1. [HfF(H2O)7]³⁺(aq), dodecahedral, singlet: B3LYP-D4/C-PCM with no outer waters interatomic distance between bonded hafnium and fluorine atoms 1.963 angstrom, minimum Hf–O(H2O) bond distance 2.220 angstrom, largest Hf–O_w bond distance 2.311 angstrom